Calculated properties

Compound; Space group; System; Theory; Remark; Result
PtS; P42/mmc; (101) surface, 9.0 Å film; DFT-PBEsol; -; "mean distance to the nearest neighbour 2.261 Å; distance between the film's outermost nuclei 7.387 Å; shortest distance between two atoms 2.221 Å"
NaLi2N3O6; Imm2; -; DFT-PBEsol; doubtful; hole mass (harmonic mean over directions) 2.885 m_e